First-principles data

[r2SCAN on r2SCAN+rVV10 geometries] clean (010)-oriented NiSi surface (Pnma convention, b shorter than a and c), surface Ni atom (bonded to 4 Si, and to Cl of the adsorbate; 0.1 Å above the adsorbate-free surface's top heavy atom) beside reacted PCl3 (split into Cl2P (on Ni and Si) and Cl (on Si)), coverage 0.89 × 10¹⁴ cm⁻² (remark: the thin slab distorts; the surface is metastable, as it has a lower form; other products may be lower): ground-state Bader charge of Ni = -0.37 e, final-state Bader charge of Ni, including the core-hole charge = 0.02 e